HSE06 run on PbSn3Te2Se2 (Cmmm) (remark: doubtful: it includes the strain energy of another functional's geometry) finished: ΔE_mix vs. Cmmm PbSn3Te4 and Cmmm PbSn3Se4 = 41.38 meV/atom